Computed values

According to PBE, orthorhombic CsAlHf2S5O (Amm2, orthorhombic) (remark: doubtful) has an electron effective mass of 0.65 electron masses.
According to PBEsol, In3Ga2N5 (Cm) (remark: doubtful: the gap is so narrow that the bands may be crossed or inverted) has a calculated smallest direct gap of 0.121 eV.
At the rev-vdW-DF2 level, tetragonal TaNb2WRu2 (P4mm, tetragonal) (biaxial ε∥ = +1.5%, (110) plane) shows a calculated band gap of 0.00 eV.
At the PET-OMAD-S+D3(BJ) (machine-learned potential) level, monoclinic SeS2 (C2, monoclinic) (C2 ordered phase, 67% dissimilar pairs) (remark: doubtful: it relaxed to a cell whose proportions differ from the given one's by over 8%) shows a volume of 20.7 Å³ per atom.
At the PBEsol level, tetragonal TiW3Co8 (P-4m2, tetragonal) (remark: doubtful) shows a magnetic moment of 0.17 μB per atom.
According to PW91, rhombohedral HgZnSeTe (R3m, rhombohedral) (-1% axial strain in the [0001] direction) has a volume of 29.2 Å³ per atom.
At the PBE level, rock salt ZrC (Fm-3m, cubic) shows a bulk modulus of 223 GPa. In the lab, ZrC (Fm-3m) shows a bulk modulus of 226 GPa (initial value from lattice parameter compression, shock-based marker pressure scale, high-pressure X-ray diffraction).
At the HSE06 level, trigonal MoVS2Te2 (P3m1, trigonal) (+1.5% axial strain in the [1-100] direction) shows a magnetic moment of 0.17 μB per atom.